Simulation summary

Compound; Case; Method; Remark; Result
isolated neutral Sc–Ga diatomic system; lowest state identified, negative values mean the gallium end is negative; scalar-relativistic r2SCAN; -; "electric dipole moment at an internuclear distance of 0.5 Å -3.65 D; electric dipole moment at an internuclear distance of 0.6 Å -2.95 D; electric dipole moment at an internuclear distance of 0.7 Å -3.62 D; electric dipole moment at an internuclear distance of 0.8 Å -4.19 D; electric dipole moment at an internuclear distance of 0.9 Å -4.61 D; electric dipole moment at an internuclear distance of 1 Å -4.79 D"
PtBr(CO)2 + Br channel of gas-phase PtBr2(CO)2 dissociation; -; r2SCAN-D4//ωB97X-D3(BJ); not checked against measurements; bond dissociation energy at 0 K 2.88 eV
4H-carborundum; W_C, 4H phase, hexagonal carbon site, charge state 0, W displaced on relaxation as in a vacancy-interstitial pair, defect density 1e20 cm^-3, at 300 K in the relaxation time approximation; PBEsol (partly with r2SCAN force constants) + T-matrix and Boltzmann transport; "the same calculation in r2SCAN missed its lab check; from a small supercell, whose images affect the defect strongly"; "50% accumulation frequency of the lattice thermal conductivity 2.1 THz; phonon MFP at 50% thermal conductivity accumulation 480 nm"
C-type scandium sesquioxide; Cr_i; r2SCAN with HSE06 band edges; "a lower state may be missing; an unsure finite-size correction; a charge may not be stable; such peaks were too low in GaN"; photoluminescence peak energy for radiative recombination of a valence-band hole with the defect in charge state +2 2.29 eV
gas-phase elimination of atomic iodine from BClI⁺ yielding BCl⁺; -; ωB97M-V//ωB97X-D3(BJ); not checked against measurements; dissociation energy at 0 K 4.70 eV
hydroxyl-covered monoclinic HfO2(001) with a bridging OH density of 7.6 × 10¹⁴ cm⁻²; "C atom (in C2H3O2; bonded to 3 H and C) of reacted acetic acid (split into C2H3O2 (on Hf) and H (on O)), adsorbed at an areal density of 0.95/nm²"; r2SCAN on r2SCAN+rVV10 geometries; other products may be lower; "ground-state Bader charge of C 0.00 e; final-state Bader charge of C, including the core-hole charge -1.11 e; core-hole-induced increase in the adsorbate's Bader electron count (overestimates CT) 0.12"
gaseous Fe(CO)4⁻; doublet, anion of: tetracarbonyliron; ωB97X-D3(BJ); -; "min. Fe-C distance (centre to ligand) 1.769 Å; center-to-ligand d_max(Fe–C) 1.781 Å; smallest carbon–iron–carbon angle 98 degrees; θ_max(C–Fe–C) 118 degrees"
amorphous InGaZnO4 generated with a cooling rate of 3 K/ps; "Zn atom (bonded to 4 O; 3.44 Å from the defect) at an O vacancy holding two H (charge 0; as two H on metals; the missing O was bonded to 2 In and 1 Zn; nearest metals In at 2.0 Å, In at 2.1 Å, Zn at 2.2 Å, Ga at 2.9 Å and Zn at 3.3 Å)"; r2SCAN; "such values missed their lab check; a learned potential made the glass"; "electric quadrupole interaction constant C_Q(⁶⁷Zn) 35.9 MHz; ηQ 0.82"